DFT results

* Sc2CaO4 (Fd-3m): r2SCAN meta-GGA crystallographic density Dx 3.457 g/cm^3, ⟨dNN⟩ 2.142 Å, lattice parameter along the a axis 9.068 Å, average of the 6 shortest interatomic distances from the Sc site 2.130 Å; vs expt.: Sc2CaO4 (Pnma): density = 3.89 g/cm³
* YAsTe (P4/nmm), at 1.5 GPa: HSE06 hybrid DFT lowest Γ-point phonon frequency excluding acoustic modes (imaginary reported as negative) -136.2 cm^-1
* Fe4TiHf (F-43m): r2SCAN meta-GGA (remark: doubtful) D(E) averaged from about 0.2 eV below to about 0.2 eV above EF 0.558 states/eV per atom, spin polarization P close to the Fermi level -2.92 %, maximum local spin moment 2.495 Bohr magnetons
* SrBaO2 (Pmma), 1 + 1 superlattice: r2SCAN meta-GGA average distance between Sr and its 6 nearest neighbours 2.665 Å
* K4H2ClBr (P2/m), -3% biaxial strain in the (001) plane: PET-OMat-S (machine-learned potential) V/N 28.3 Å³ per atom
* Al3In2ZnY3 (P-62m): optPBE-vdW calculated energy band gap 0.00 eV
* K4IBrCl2F4 (Amm2), -3% biaxial strain in the (001) plane: GGA-PBEsol lowest Γ-point phonon frequency excluding acoustic modes (imaginary reported as negative) 47.45 cm^-1, mean clamped-ion dielectric constant 2.675, direction-averaged n(0) 1.636
* In2Pt2Ba (I4/mmm): optPBE-vdW enthalpy of formation -0.71 eV/atom